DFT results

When the (Al_Ge + Y_Ge) complex in hexagonal GeO2 (ground-state configuration in each charge state) is calculated with r2SCAN (remark: not checked against measurements), the P_min (q = 0), lowest principal value of the elastic dipole tensor Pij (P > 0 for expansion) is -10.0 eV, the second-largest principal component of the elastic dipole tensor for charge state 0 (positive if the defect expands the lattice) is 7.2 eV and the P1 in the 0 charge state (elastic dipole principal values ordered P1 ≥ P2 ≥ P3, positive for dilatation of the crystal) is 12.0 eV.
When interstitial Ta in monoclinic HfO2 [P21/c] (in its lowest form at each charge) is calculated with r2SCAN (remark: the supercell may bias an open shell's anisotropy; not checked against measurements), the P_min (q = 0), lowest principal value of the elastic dipole tensor Pij (P > 0 for expansion) is 5.6 eV, the second-largest principal component of the elastic dipole tensor for charge state 0 (positive if the defect expands the lattice) is 17.2 eV and the P1 in the 0 charge state (elastic dipole principal values ordered P1 ≥ P2 ≥ P3, positive for dilatation of the crystal) is 27.1 eV.
We ran HSE06 on the (Zn_Sn + H_i) complex in rutile SnO2 [No. 136] (ground-state configuration in each charge state) (remark: the supercell may bias an open shell's anisotropy; not checked against measurements) and found that its P_min (q = 0), lowest principal value of the elastic dipole tensor Pij (P > 0 for expansion) is -1.9 eV, its second-largest principal component of the elastic dipole tensor for charge state 0 (positive if the defect expands the lattice) is 3.3 eV and its P1 in the 0 charge state (elastic dipole principal values ordered P1 ≥ P2 ≥ P3, positive for dilatation of the crystal) is 12.9 eV.
When interstitial Mo in zinc-blende GaAs [F-43m] (in the lowest form on its migration path) is calculated with PBEsol (remark: the same calculation in r2SCAN missed its lab check), the lowest of the three principal elastic dipole components, charge +2, Fermi level pinned to the VBM (positive = lattice dilation) is 4.8 eV, the intermediate principal component of the defect elastic dipole in charge state +2, Fermi energy at the valence-band maximum, positive for a defect that expands the host is 5.1 eV and the maximum eigenvalue of the elastic dipole tensor Pij for q = +2 and EF = E_VBM (positive = expansive) is 5.1 eV.
We ran DD-r2SCAN on S on P's site next to interstitial H in zinc-blende GaP [F-43m] (in its lowest form at each charge) (remark: the pair may not be bound; not checked against measurements) and found that its lowest of the three principal elastic dipole components, charge +2, Fermi level pinned to the VBM (positive = lattice dilation) is 6.3 eV, its intermediate principal component of the defect elastic dipole in charge state +2, Fermi energy at the valence-band maximum, positive for a defect that expands the host is 6.9 eV and its maximum eigenvalue of the elastic dipole tensor Pij for q = +2 and EF = E_VBM (positive = expansive) is 11.5 eV.
We ran r2SCAN on the (Fe_Ga + V_Ga) complex in wurtzite GaN [No. 186] (ground-state configuration in each charge state) (remark: the spin is unsure; not checked against measurements) and found that its lowest of the three principal elastic dipole components, charge -1, Fermi level pinned to the VBM (positive = lattice dilation) is 0.5 eV, its intermediate principal component of the defect elastic dipole in charge state -1, Fermi energy at the valence-band maximum, positive for a defect that expands the host is 1.5 eV and its maximum eigenvalue of the elastic dipole tensor Pij for q = -1 and EF = E_VBM (positive = expansive) is 5.1 eV.
We ran r2SCAN on the (S_C + N_i) complex in 4H-SiC (ground-state configuration in each charge state) (remark: not checked against measurements) and found that its lowest of the three principal elastic dipole components, charge +1, Fermi level pinned to the VBM (positive = lattice dilation) is 9.8 eV, its intermediate principal component of the defect elastic dipole in charge state +1, Fermi energy at the valence-band maximum, positive for a defect that expands the host is 23.1 eV and its maximum eigenvalue of the elastic dipole tensor Pij for q = +1 and EF = E_VBM (positive = expansive) is 51.0 eV.
When the (N_O + V_O) complex in zircon (ZrSiO4) (ground-state configuration in each charge state) is calculated with r2SCAN (remark: the spin is unsure; the pair may not be bound; not checked against measurements), the lowest of the three principal elastic dipole components, charge -3, Fermi level pinned to the VBM (positive = lattice dilation) is 5.1 eV, the intermediate principal component of the defect elastic dipole in charge state -3, Fermi energy at the valence-band maximum, positive for a defect that expands the host is 7.2 eV and the maximum eigenvalue of the elastic dipole tensor Pij for q = -3 and EF = E_VBM (positive = expansive) is 17.9 eV.
When the (Y_Al + Zn_Al) complex in α-Al2O3 (ground-state configuration in each charge state) is calculated with HSE06 (remark: not checked against measurements), the lowest of the three principal elastic dipole components, charge -1, Fermi level pinned to the VBM (positive = lattice dilation) is 20.6 eV, the intermediate principal component of the defect elastic dipole in charge state -1, Fermi energy at the valence-band maximum, positive for a defect that expands the host is 35.2 eV and the maximum eigenvalue of the elastic dipole tensor Pij for q = -1 and EF = E_VBM (positive = expansive) is 39.4 eV.
When the (Mg_In + P_In) complex in zinc-blende InP [No. 216] (ground-state configuration in each charge state) is calculated with r2SCAN, the lowest of the three principal elastic dipole components, charge +1, Fermi level pinned to the VBM (positive = lattice dilation) is -8.1 eV, the intermediate principal component of the defect elastic dipole in charge state +1, Fermi energy at the valence-band maximum, positive for a defect that expands the host is -7.7 eV and the maximum eigenvalue of the elastic dipole tensor Pij for q = +1 and EF = E_VBM (positive = expansive) is -6.9 eV.
We ran DD-r2SCAN on the (C_Si + C_Si) complex in beta-Si3N4 [No. 176] (ground-state configuration in each charge state) (remark: not checked against measurements) and found that its lowest of the three principal elastic dipole components, charge -2, Fermi level pinned to the VBM (positive = lattice dilation) is -27.5 eV, its intermediate principal component of the defect elastic dipole in charge state -2, Fermi energy at the valence-band maximum, positive for a defect that expands the host is -9.7 eV and its maximum eigenvalue of the elastic dipole tensor Pij for q = -2 and EF = E_VBM (positive = expansive) is 0.4 eV.
When the (S_N + Sc_Al) complex in wurtzite AlN [No. 186] (ground-state configuration in each charge state) is calculated with r2SCAN (remark: not checked against measurements), the lowest of the three principal elastic dipole components, charge +1, Fermi level pinned to the VBM (positive = lattice dilation) is 23.9 eV, the intermediate principal component of the defect elastic dipole in charge state +1, Fermi energy at the valence-band maximum, positive for a defect that expands the host is 25.3 eV and the maximum eigenvalue of the elastic dipole tensor Pij for q = +1 and EF = E_VBM (positive = expansive) is 25.3 eV.
We ran HSE06 on the (Sr_Hf + Ta_Hf) complex in HfZrO4 [No. 7] (alloy with ordered site occupancies, energetically preferred defect structure taken separately for each charge) (remark: the supercell may bias an open shell's anisotropy; not checked against measurements) and found that its lowest of the three principal elastic dipole components, charge -2, Fermi level pinned to the VBM (positive = lattice dilation) is 11.4 eV, its intermediate principal component of the defect elastic dipole in charge state -2, Fermi energy at the valence-band maximum, positive for a defect that expands the host is 19.4 eV and its maximum eigenvalue of the elastic dipole tensor Pij for q = -2 and EF = E_VBM (positive = expansive) is 24.1 eV.
We ran PBEsol on Si_i in zinc-blende ZnS [No. 216] (in the lowest-energy configuration along its migration path) (remark: a rival form or path lies close; not checked against measurements) and found that its P_min (q = 0), lowest principal value of the elastic dipole tensor Pij (P > 0 for expansion) is 11.0 eV, its second-largest principal component of the elastic dipole tensor for charge state 0 (positive if the defect expands the lattice) is 13.1 eV and its P1 in the 0 charge state (elastic dipole principal values ordered P1 ≥ P2 ≥ P3, positive for dilatation of the crystal) is 14.6 eV.
When N on Si's site next to S on Si's site in diamond cubic Si [Fd-3m] (in its lowest form at each charge) is calculated with HSE06, the P_min (q = 0), lowest principal value of the elastic dipole tensor Pij (P > 0 for expansion) is -20.6 eV, the second-largest principal component of the elastic dipole tensor for charge state 0 (positive if the defect expands the lattice) is -20.6 eV and the P1 in the 0 charge state (elastic dipole principal values ordered P1 ≥ P2 ≥ P3, positive for dilatation of the crystal) is -0.2 eV.
We ran DD-r2SCAN on C on O's site next to Ge on Zr's site in monoclinic ZrO2 [P21/c] (in its lowest form at each charge) (remark: not checked against measurements) and found that its lowest of the three principal elastic dipole components, charge -2, Fermi level pinned to the VBM (positive = lattice dilation) is -5.4 eV, its intermediate principal component of the defect elastic dipole in charge state -2, Fermi energy at the valence-band maximum, positive for a defect that expands the host is 8.7 eV and its maximum eigenvalue of the elastic dipole tensor Pij for q = -2 and EF = E_VBM (positive = expansive) is 19.0 eV.
We ran r2SCAN on the (N_O + Ti_Hf) complex in zircon-type HfSiO4 (ground-state configuration in each charge state) (remark: the supercell may bias an open shell's anisotropy; not checked against measurements) and found that its P_min (q = 0), lowest principal value of the elastic dipole tensor Pij (P > 0 for expansion) is -8.1 eV, its second-largest principal component of the elastic dipole tensor for charge state 0 (positive if the defect expands the lattice) is -5.7 eV and its P1 in the 0 charge state (elastic dipole principal values ordered P1 ≥ P2 ≥ P3, positive for dilatation of the crystal) is -2.6 eV.
We ran r2SCAN on the (V_Si + H_i) complex in alpha-quartz SiO2 (ground-state configuration in each charge state) (remark: the supercell may bias an open shell's anisotropy; depends on the cell's size; not checked against measurements) and found that its P_min (q = 0), lowest principal value of the elastic dipole tensor Pij (P > 0 for expansion) is -21.7 eV, its second-largest principal component of the elastic dipole tensor for charge state 0 (positive if the defect expands the lattice) is 6.2 eV and its P1 in the 0 charge state (elastic dipole principal values ordered P1 ≥ P2 ≥ P3, positive for dilatation of the crystal) is 14.4 eV.
We ran DD-r2SCAN on the (Ga_Mg + Li_Mg) complex in rock-salt MgO (ground-state configuration in each charge state) (remark: the pair may not be bound; not checked against measurements) and found that its lowest of the three principal elastic dipole components, charge -2, Fermi level pinned to the VBM (positive = lattice dilation) is 17.3 eV, its intermediate principal component of the defect elastic dipole in charge state -2, Fermi energy at the valence-band maximum, positive for a defect that expands the host is 18.4 eV and its maximum eigenvalue of the elastic dipole tensor Pij for q = -2 and EF = E_VBM (positive = expansive) is 18.9 eV.
When As_i in rhombohedral perovskite LaAlO3 (in the lowest-energy configuration along its migration path) is calculated with PBEsol (remark: rough, as the host's stress is far from linear; not checked against measurements), the lowest of the three principal elastic dipole components, charge +3, Fermi level pinned to the VBM (positive = lattice dilation) is 22.9 eV, the intermediate principal component of the defect elastic dipole in charge state +3, Fermi energy at the valence-band maximum, positive for a defect that expands the host is 25.4 eV and the maximum eigenvalue of the elastic dipole tensor Pij for q = +3 and EF = E_VBM (positive = expansive) is 46.7 eV.
When the (V_Se + H_i) complex in cubic ZnSe (ground-state configuration in each charge state) is calculated with DD-r2SCAN (remark: not checked against measurements), the lowest of the three principal elastic dipole components, charge -1, Fermi level pinned to the VBM (positive = lattice dilation) is -10.0 eV, the intermediate principal component of the defect elastic dipole in charge state -1, Fermi energy at the valence-band maximum, positive for a defect that expands the host is -9.6 eV and the maximum eigenvalue of the elastic dipole tensor Pij for q = -1 and EF = E_VBM (positive = expansive) is -2.5 eV.
We ran r2SCAN on the (Be_Ga + V_O) complex in monoclinic Ga2O3 (ground-state configuration in each charge state) (remark: not checked against measurements) and found that its lowest of the three principal elastic dipole components, charge +1, Fermi level pinned to the VBM (positive = lattice dilation) is -9.4 eV, its intermediate principal component of the defect elastic dipole in charge state +1, Fermi energy at the valence-band maximum, positive for a defect that expands the host is -6.4 eV and its maximum eigenvalue of the elastic dipole tensor Pij for q = +1 and EF = E_VBM (positive = expansive) is 1.3 eV.